DFT results

Compound & Space group & System & Functional & Remark & Result \\
\hline
WO2(SO4) & P21/c & - & HSE06+D3 & - & mean atomic volume 13.2 Å3/atom \\
orthorhombic LiTl₂ZnAlS₄ & C222 & - & DFT-r2SCAN & - & D_calc 5.34 g cm⁻³; energy above the convex hull of competing phases 74 meV per atom; E_coh 3.45 eV/atom \\
trigonal Al₂TeO₆ (11-20) surface & P-31m & - & DFT-r2SCAN & - & valence band maximum below the vacuum level 8.00 eV \\
rhombohedral Cs₃Ga₁₃As₁₀ & R-3 & - & a learned potential, on slabs that it relaxed and DFT didn't & - & area-weighted surface energy of the Wulff shape (MLIP-relaxed slabs, no DFT relaxation) 0.66 J m⁻²; fractional contribution of the dominant facet family to the Wulff surface area, using MLFF-relaxed rather than DFT-relaxed slabs 22 %; equilibrium crystal shape (ECS) flatness (slabs relaxed by ML potential, not DFT) 1; elongation of the Wulff polyhedron based on surface slabs relaxed by a machine-learned force field instead of DFT 1.04; sphericity Ψ of the Wulff construction from slabs optimized with a machine-learned interatomic potential and not with DFT 0.96 \\
NbVC2 & P63/mmc & - & DFT-r2SCAN & - & shear modulus 196 GPa; Young's modulus 486 GPa \\
orthorhombic ZnAl₂As₂Te & Pca2₁ & - & DFT-r2SCAN & - & heat of formation -0.57 eV/atom \\
orthorhombic RbCuO₂ & Cmcm & - & DFT-HSE06 & - & calculated electronic band gap 3.02 eV \\
tetragonal Hf₅Sb₃ (101) surface & I4/mcm & - & DFT-r2SCAN & - & workfunction 3.89 eV \\
tetragonal ZnBeS₂ & I-42d & P dopant on a S site & the study of a defect (r2SCAN+rVV10, along one configuration coordinate) & - & RT width of the acceptor PL band 0.40 eV; defect Huang-Rhys factor S 9.0 \\
monoclinic AsPSe₃ & P2₁/c & - & r2SCAN+rVV10 & - & D_calc 4.41 g cm⁻³; energy above the convex hull of competing phases 2 meV per atom; E_coh 3.04 eV/atom \\
tetragonal SrLa₂Cu₂O₇ & I4/mmm & - & DFT-r2SCAN & - & mean atomic volume 12.5 Å3/atom \\
tetragonal Ti₈Pt₈Ge₄Si₃Sb & I-4m2 & - & DFT-r2SCAN & - & shear modulus 66 GPa; Young's modulus 174 GPa \\
monoclinic ordered CdSb₀.₁₂₅As₁.₈₇₅ & C2 & non-spin-polarized & r2SCAN+rVV10 & - & D_calc 5.87 g cm⁻³; E_coh 2.59 eV/atom \\
tetragonal Cu₃Pb & P4/nmm & - & DFT-r2SCAN & - & area-averaged γ of the equilibrium crystal shape (ECS) 0.55 J m⁻²; fractional area of the dominant set of symmetry-equivalent faces on the Wulff polyhedron 60 %; flatness of the equilibrium crystal shape 3.48; particle elongation (Gibbs–Wulff construction) 1; sphericity of the equilibrium crystal shape 0.73; formation energy at a particle size of 5 nm 0.203 eV/atom \\
YPt2GaSi & P4/nmm & (112) surface & DFT-r2SCAN & - & r²SCAN adsorption energy of H -0.34 eV; r2SCAN-calculated adsorption energy E_ads for CO -1.28 eV; E_ads(H) − E_ads(CO) (r²SCAN) 0.94 eV \\
hexagonal RbLiSc₂O₄ (0001) surface & P6₃/mmc & - & r2SCAN+rVV10 & - & ionization potential (semilocal DFT) 1.23 eV; semilocal EA -2.87 eV \\
triclinic GdGe₃₉SbSe₃₂S₇ & P1 & - & DFT-r2SCAN & the magnetic order is undecided & magnetic moment per atom 0.09 μ_B/atom \\
GeAs2O7 & P21 & - & r2SCAN+rVV10 & - & energy separation to the next conduction band at the CBM 2.18 eV; minimum splitting between the top two valence bands near the VBM 0.00 eV; effective hole mass mh* along the direction of smallest mass 3.15 m₀; effective hole mass mh* along the direction of largest mass 11.04 m₀; depth of the highest opposite-spin valence state below the valence band maximum 0.00 eV; splitting between the top two valence bands at the VBM 0.18 eV \\
ScW2Mo & P3m1 & - & DFT-r2SCAN & - & magnetic moment per atom 0.00 μ_B/atom \\
tetragonal Ni₈Al₂Si (101) surface & P4/mmm & - & DFT-r2SCAN & - & workfunction 4.44 eV \\
orthorhombic RuB₂ & - & - & DFT-r2SCAN & - & magnetic moment per atom 0.00 μ_B/atom \\
orthorhombic AlTeI & Pnma & - & r2SCAN+rVV10 & - & D_calc 4.38 g cm⁻³; energy above the convex hull of competing phases -34 meV per atom; E_coh 3.22 eV/atom \\
trigonal SrGeTeO₆ & P312 & - & DFT-r2SCAN & - & D_calc 5.25 g cm⁻³; energy above the convex hull of competing phases -62 meV per atom; E_coh 4.74 eV/atom \\
hexagonal CsNi₆In₄Sb₄ & P6/mmm & - & r2SCAN+rVV10 & - & K0 44 GPa \\
hexagonal LaNi₂Zn₃ (11-20) surface & P6/mmm & non-spin-polarized & DFT-r2SCAN & - & surface formation energy 1.24 J m⁻² \\
kilchoanite (Ca₃Si₂O₇) & - & - & DFT-r2SCAN & - & calculated electronic band gap 5.36 eV \\
triclinic Ag₄PbMg₇Ga₄Se₁₆ & P1 & - & HSEsol & - & magnetic moment per atom 0.00 μ_B/atom \\
hexagonal MgPt₂O₄(OH)F & P6₃/m & - & DFT-HSE06 & - & calculated electronic band gap 3.54 eV \\
hexagonal YCo₃Ni₂ & P6/mmm & - & DFT-r2SCAN & - & heat of formation -0.14 eV/atom \\
Hg3ZnTeS3 & R3m & - & DFT-r2SCAN & - & K0 54 GPa \\
NaBaAgSiO4 & P212121 & - & DFT-HSE06 & - & calculated Eg^dir 3.80 eV; calculated band gap with SOC 3.76 eV \\
RhSn11Ge3SbO32 & Fmm2 & - & DFT-r2SCAN & - & heat of formation -1.76 eV/atom \\